Computed values

[optB88-vdW//rev-vdW-DF2] CH3C(CH)CC(CH2)CH3* → CH3C(CH)CC(CH)CH3* + H* on Ru(10-11) (remark: the same calculation in rev-vdW-DF2 missed its lab check): activation energy from the adsorbed reactant = 0.46 eV
[ωB97M-V//r2SCAN+rVV10] GeCl4 adsorbed on Si(100)-(2×1), with one H on each dimer atom, coverage 0.85 per nm², intact (remark: not checked against measurements; at best metastable, as a reacted form is lower in r2SCAN+rVV10): binding energy to the surface (negative if bound) = -0.44 eV